Compound  Space group  Case  Theory  Cleavage energy [J/m^2]
ZnSiCS  R3m  sheet, 1 layer  PBE+D3(BJ)  0.51
3R-niobium disulfide  R3m, rhombohedral  2D sheet, 3L  PBE+D3(BJ)  0.58